Computed values

We ran HSE06@PBE on an α-cristobalite-like CO2(100) slab in P41212 (8.2 Å thick film) and found that its VBM depth below vacuum is 10.78 eV. We ran DFT (PBEsol) on a TlBiSeTe(11-20) slab in R3m (4.4 Å thick film) and found that its VBM depth below vacuum is 4.78 eV. We ran DFT (PBE) on the (100) surface of HfZrO4 in Cmmm (13.8 Å film) and found that its VBM depth below vacuum is 7.35 eV. When the (110) surface of zinc-blende AlP in F-43m (5.8 Å film) is calculated with DFT (PBE), the VBM depth below vacuum is 5.58 eV. When an InGaAsBi(11-20) slab in R3m (11.0 Å thick film) is calculated with r2SCAN meta-GGA, the VBM depth below vacuum is 4.58 eV. We ran DFT (PBEsol) on a MgZnO2(11-20) slab in P3m1 (9.8 Å thick film) and found that its VBM depth below vacuum is 5.76 eV. We ran rSCAN on a zinc-blende AlAs(110) slab (10.1 Å thick film) and found that its VBM depth below vacuum is 5.66 eV. Measurements on AlAs (F-43m) find an ionisation energy of 6 eV. We ran PBE+D3(BJ) on a gamma-CuCl(110) slab (17.3 Å thick film) (remark: doubtful: the cells may differ in a second way, such as a distortion that only some of them made, so their differences needn't come from the stated change) and found that its VBM depth below vacuum is 5.37 eV. We ran PBE+U on a Mg2Zn3Te5(010) slab in R3m (8.7 Å thick film) and found that its VBM depth below vacuum is 5.61 eV. We ran DFT-LDA on an alpha-ScHO2(010) slab (6.5 Å thick film) and found that its VBM depth below vacuum is 6.58 eV. When a nanosheet of WSTe in P-3m1 (1L nanosheet) is calculated with DFT-LDA (remark: doubtful), the VBM depth below vacuum is 6.00 eV. When an antifluorite Na2S(111) slab in Fm-3m (15.1 Å thick film) is calculated with DFT (PBE), the VBM depth below vacuum is 4.00 eV. We ran HSE06@PBE on a Ga2PAs(11-20) slab in P3m1 (3.9 Å thick film) and found that its VBM depth below vacuum is 6.07 eV. When a Cd5S3Se2(010) slab in Cm (6.4 Å thick film) is calculated with vdW-DF-cx, the VBM depth below vacuum is 5.73 eV. We ran DFT-LDA on an In3AsSb2(11-20) slab in P3m1 (4.5 Å thick film) and found that its VBM depth below vacuum is 5.02 eV. We ran LAK on the (110) surface of NbP in I41md (5.9 Å film) and found that its VBM depth below vacuum is 3.83 eV. When a nanosheet of Zn3SiGe2Cl18 is calculated with HSE06@PBE, the VBM depth below vacuum is 8.68 eV. When a SnSiO4(010) slab in Pc (5.3 Å thick film) is calculated with r2SCAN meta-GGA, the VBM depth below vacuum is 8.68 eV. We ran DFT (PBEsol) on a Ta2O5(110) slab in Cmmm (11.1 Å thick film) and found that its VBM depth below vacuum is 6.55 eV. When a (100) film of KAlF4 (about 7 Å thick (on the ordered crystal's own axes), with Cl for the outermost F) is calculated with r2SCAN meta-GGA, the VBM depth below vacuum is 8.07 eV. We ran DFT (PBE) on a nanosheet of Ga2SeS in P-3m1 (thickness of 2 layers) and found that its VBM depth below vacuum is 5.83 eV. When the (110) surface of AlN in F-43m (6.2 Å film) is calculated with PBE+D3, the VBM depth below vacuum is 5.80 eV. In experiments on AlN (P63mc), the ionisation energy is 9.5 eV (air-exposed epitaxial film, unchanged after sputter and anneal, synchrotron ARUPS). We ran DFT (PBEsol) on a SnSiGe2(11-20) slab in P3m1 (6.2 Å thick hydrogen-passivated film) and found that its VBM depth below vacuum is 4.99 eV. We ran DFT (PBEsol) on a BeZnS2(11-20) slab in R3m (9.0 Å thick film) and found that its VBM depth below vacuum is 6.19 eV.